At the r²SCAN+rVV10 level, the (100) facet of Sr4Ge3N2 (P2_1/m) shows a work function of 2.17 eV.
At the HSE06 level, WMoC2 (P-6m2) shows a calculated band gap E_g of 0.00 eV. Experiment gives it a band gap of 0 eV (hexagonal, a metal, no gap).
At the SCAN level, W4IrAl2 (I4/mmm) shows a crystallographic density D_x of 15.74 g/cm3 and a DOS at the Fermi level of 0.44 per eV per atom.
At the r2SCAN level, CaHfV2O8 (I-4) shows a bulk modulus B of 162 GPa.
At the HSE06 level, Li2MgCrRe2B6P12 (Cmc2_1) shows a volume of 13.2 Å³ per atom.
At the r2SCAN level, D019 Mn3Ge shows a magnetization allowing for noncollinear spins of 0.00 T and an energy of the FM state above the lowest magnetic order (collinear or noncollinear) of 201 meV per magnetic atom.
According to Boltzmann equation in r²SCAN, pyrochlore lanthanum stannate (temperature: 300) has an isotropic average of the lattice thermal conductivity tensor at 300 K (Boltzmann transport, r2SCAN meta-GGA) of 7.06 W/(m·K), a lowest directional κ_L at 300 K (r2SCAN) of 7.10 W/(m·K), a ratio of maximum to minimum directional lattice thermal conductivity at 300 K from the Boltzmann transport equation with the r2SCAN functional of 1.00, a mean relative phonon linewidth at 300 K (BTE, r2SCAN) of 2.20 % and a fraction of the phonon thermal conductivity carried by interband tunneling at 300 K (r2SCAN BTE) of 6.00 %.
At the r2SCAN level, Al3Ge2Sb3 (R3m) shows a total magnetic moment per atom of 0.00 μ_B/atom.
At the Boltzmann equation in r²SCAN+rVV10 level, HgGa2S2 (R-3m) (temperature: 300) shows an average frequency-normalised phonon broadening at 300 K from r2SCAN including dispersion interactions of 16.7 %.
According to HSE06, NbSiO4 (I4_1/amd) has an enthalpy of formation of -2.69 eV atom⁻¹.
At the r2SCAN level, La4In2O9 (P21/c) shows a calculated band gap E_g of 3.03 eV.
According to r²SCAN+rVV10, for the best-conducting or the mean polarisation, HgGeSe (P2_1/m) (remark: above a zero of ε1 at 0.60 eV that is too damped to count) has an energy ħω_pl of the lowest plasma resonance (highest-conductivity or mean polarisation) of 14.84 eV.
According to r2SCAN, the (111) surface of SrGa2O4 (Pnma) has a surface energy γ of 1.15 J/m^2.
According to r2SCAN, TiWN2 (P4/mmm) has a mean interband contribution to Im ε between 800 and 2500 nm of 36.8, a ⟨σ_abs⟩/V over the 700–1350 nm band for a small sphere in H₂O of 1.0 μm² per μm³ and a ⟨σ_abs⟩/V over the 400–700 nm band for a small sphere in H₂O of 22.0 μm² per μm³.
According to HSE06+D3, Ca3MgTeSeBr4 (R3m) has a calculated minimum direct band gap of 3.36 eV and a crystallographic density D_x of 3.92 g/cm3.
According to r2SCAN, molybdenum (P6_3/mmc) has a total magnetic moment per atom of 0.00 μ_B/atom.
At the r2SCAN level, Ba3LaV4O12 (Im-3m) shows a highest magnetic moment on any atom of 0.95 μ_B, a J_s of 0.00 T, an abs(P(E_F)) of 0.00 % and an energy of the lowest non-ferromagnetic order relative to the ferromagnetic state of -18 meV per magnetic atom.
At the Meep, on r²SCAN level, Ta2Os3IrZn2 (Pn-3m) (gap: HSE06) shows a reticle-induced offset in best focus between two pitches of 9.6 nm and a contrast for dense lines and spaces on the mask of 91.9 %.
At the r2SCAN level, MgCu3 (P6_3/mmc) shows a shear modulus of 38 GPa and a Young's modulus E of 102 GPa.
At the HSE06 level, LiMg2AuAs2 (I-42d) shows an enthalpy of formation of -0.60 eV atom⁻¹.
At the r2SCAN level, BaAs2O6 (P-31m) shows a shear modulus of 59 GPa and a Young's modulus E of 151 GPa.
At the r²SCAN+rVV10 level, Li6Cu2ZnGe3 (Imm2) shows a crystallographic density D_x of 4.76 g/cm3, an E_hull (compound itself excluded from the hull) of 0 meV atom⁻¹, a cohesive energy per atom of 3.00 eV atom⁻¹ and a DOS at the Fermi level of 0.22 per eV per atom.
At the PBEsol level, LiMg6B2 (P3m1) shows a bulk modulus B of 49 GPa.
According to r²SCAN, for the best-conducting or the mean polarisation, C20H56Br (Pm) (wavelength: 633, thickness: 10) has an energy ħω_pl of the lowest plasma resonance (highest-conductivity or mean polarisation) of 2.40 eV.